DFT results

Formula & Space group & Functional & Result \\
\hline
AuRhV$_3$ & I4mm & r2SCAN meta-GGA & 3d-projected electron count per V site in the occupied bands 3.9; mean energy of the filled vanadium 3d states measured from the Fermi level -1.82 eV; 4d-projected electron count per Rh site in the occupied bands 8.3; mean energy of the filled rhodium 4d states measured from the Fermi level -3.00 eV; 5d-projected electron count per Au site in the occupied bands 9.6; mean energy of the filled gold 5d states measured from the Fermi level -5.05 eV \\
ZrVP$_3$O$_{12}$ & R3c & r2SCAN meta-GGA & 4d-projected electron count per Zr site in the occupied bands 1.7; mean energy of the filled zirconium 4d states measured from the valence band edge -4.02 eV; 3d-projected electron count per V site in the occupied bands 2.9; mean energy of the filled vanadium 3d states measured from the valence band edge -4.25 eV; 3p-projected electron count per P site in the occupied bands 1.0; mean energy of the filled phosphorus 3p states measured from the valence band edge -5.15 eV \\
Au$_2$YbSi$_2$ & I4/mmm & r2SCAN meta-GGA & 3p-projected electron count per Si site in the occupied bands 3.1; mean energy of the filled silicon 3p states measured from the Fermi level -4.11 eV \\
CuRu$_3$Sc$_2$ & R-3m & r2SCAN meta-GGA & 3d-projected electron count per Sc site in the occupied bands 1.8; mean energy of the filled scandium 3d states measured from the Fermi level -2.18 eV; 4d-projected electron count per Ru site in the occupied bands 7.4; mean energy of the filled ruthenium 4d states measured from the Fermi level -2.77 eV; 3d-projected electron count per Cu site in the occupied bands 9.6; mean energy of the filled copper 3d states measured from the Fermi level -3.58 eV \\
CoEuNaH$_6$ & F-43m & r2SCAN meta-GGA & 1s-projected electron count per H site in the occupied bands 1.2; mean energy of the filled hydrogen 1s states measured from the Fermi level -4.91 eV \\
Hf6ZrIn & Amm2 & r2SCAN meta-GGA & 5d-projected electron count per Hf site in the occupied bands 3.0; mean energy of the filled hafnium 5d states measured from the Fermi level -1.51 eV; 4d-projected electron count per Zr site in the occupied bands 3.1; mean energy of the filled zirconium 4d states measured from the Fermi level -1.44 eV; 5s-projected electron count per In site in the occupied bands 1.1; mean energy of the filled indium 5s states measured from the Fermi level -6.32 eV \\
CoCeNa$_2$F$_8$ & P2/m & r2SCAN+U & 5d-projected electron count per Ce site in the occupied bands 1.1; mean energy of the filled cerium 5d states measured from the valence band edge -4.87 eV; 4f-projected electron count per Ce site in the occupied bands 0.8; mean energy of the filled cerium 4f states measured from the valence band edge -3.43 eV; 3d-projected electron count per Co site in the occupied bands 7.1; mean energy of the filled cobalt 3d states measured from the valence band edge -2.09 eV \\
C$_{11}$H$_{13}$Cl$_2$N$_3$O$_8$ & P2$_1$ & r2SCAN+rVV10 & 2p-projected electron count per N site in the occupied bands 3.6; mean energy of the filled nitrogen 2p states measured from the valence band edge -6.64 eV; 3p-projected electron count per Cl site in the occupied bands 1.4; mean energy of the filled chlorine 3p states measured from the valence band edge -8.29 eV \\